Simulation summary

Task: estimate the PBEsol result for tetragonal GaZn2Sc3 (P4/mmm).
Answer: electron-phonon resistivity at 300 K 37 uOhm cm

Q: What does r²SCAN give for Sc4N3 (I4/mmm)?
A: The electron-phonon resistivity at 300 K is 27 uOhm cm.